DFT results

Formula & Case & Theory & Remark & O 1s binding energy shift in the initial-state approximation, relative to the O mean in the pristine film [eV] & Defect-induced initial-state shift in the O 1s binding energy of the same atom [eV] \\
\hline
low-density a-InGaZnO$_{4}$ (ρ = 4.75 g/cm³) & O atom (bonded to 2 In and 1 Ga; 3.78 Å from the defect) at interstitial H (charge -1; as H on metal; nearest metals In at 1.7 Å, Zn at 2.8 Å, Ga at 3.6 Å and Ga at 3.8 Å) & r2SCAN & not checked against measurements; a learned potential made the glass; usually not the lowest form at this charge; without the cell's charged background, about 0.2 eV higher per unit of positive charge; with the core hole its sign may differ & -0.29 & -0.05 \\